DFT results

NbTi2Si2C5 (space group P3m1), N substituting for C (next to 3 Si and 1 Ti), 1 in 15 by HISS -> D(E) averaged from about 0.4 eV below to about 0.4 eV above E_F 0.249 states/eV per atom
Ti2GaN (space group P63/mmc), Bi substituting for Ga, 1 in 8 by r²SCAN+SOC -> D(E) averaged from about 0.4 eV below to about 0.4 eV above E_F 0.452 states/eV per atom